Calculated properties

Within r²SCAN+rVV10, CdHg2In3Sb3Se3 (space group Cm) is found to have a calculated band gap of 0.00 eV.
Ca6SnO8 (space group Fm-3m) was studied in rigid-ion Morse (force field), where its lowest optical phonon at the zone centre (negative if imaginary) equals 134.5 cm⁻¹.
Within r2SCAN, Ge4TeSe7 (space group P3m1) is found to have an elastic Debye temperature of 169.7 K.
K3Sc2AlSb3H3 (space group R3) (on the lattice of Rb3Sc2AlSb3H3) was studied in r²SCAN+SOC, where its calculated band gap equals 1.72 eV.